First-principles data

## Cu5 Pd1 Ti1 Y1 (No. 25)
r²SCAN results
electronic DOS in a window of about ±0.4 eV centered on the Fermi energy: 0.569 states/eV per atom
mixing energy relative to YTiPd6 and YTiCu6 in the Pmm2 structure: -15.36 meV atom⁻¹